DFT results

| crystal | symmetry | system | method | remark | density of states within about 0.2 eV of the Fermi energy [states/eV per atom] |
|---|---|---|---|---|---|
| CaZnSn | F-43m | (110) surface, 4.7 Å film | HSE06 | doubtful | 0.208 |
| SrMgPt2Sn | I-4m2 | (100) surface, 6.5 Å film | r²SCAN+D3(BJ)+SOC | - | 0.505 |